- B1 TiC: PBEsol near-Fermi-level density of states (DOS, window half-width ≈ 0.2 eV) 0.150 states/eV per atom, mean Fermi speed 5.642 10⁵ m/s
- willemite-II Si3N4 [I-43d]: PBE conduction-band effective mass 0.73 mₑ; vs experimental value: Si3N4 (amorphous): electron mass 0.5 m_e (film, approximate value)
- tetragonal Se4 Sn1 Zr1 [#115]: PBEsol near-Fermi-level density of states (DOS, window half-width ≈ 0.2 eV) 0.205 states/eV per atom
- orthorhombic C1 Hf1 Pb1 Sn1 [#25]: LDA near-Fermi-level density of states (DOS, window half-width ≈ 0.2 eV) 0.431 states/eV per atom, mean Fermi speed 5.314 10⁵ m/s
- Ni3SnTeO8 [Fdd2]: PBE+U maximum spin magnetic moment on a single atom 1.780 Bohr magnetons
- Y3Si2Cl [P-3m1]: PET-OMAD-S (machine-learned potential) ΔHf -1.03 eV/atom
- tetragonal Hf1 O6 Pb2 Zr1 [#123]: r2SCAN+rVV10 computed energy band gap 2.74 eV
- CdI2, sheet: LDA average in-plane Young's modulus of the sheet 26.17 N/m